Formula  Case  Method  Remark  Average ICOHP per intact O–La backbond prior to modification, for raised surface O coordinated to 1 added H [eV]  Mean ICOHP after surface treatment for the intact oxygen–lanthanum back bonds of a lifted surface O attached to 1 added H [eV]
rearranged hydroxyl-terminated (OH) hexagonal La2O3(0001) slab after HCl adsorption at 5.0 molecules nm⁻²  1.20 nm^2 surface supercell  r2SCAN+rVV10  a rebuilt layer, which a real surface needn't reach; from a provisional projection  -3.88  -2.44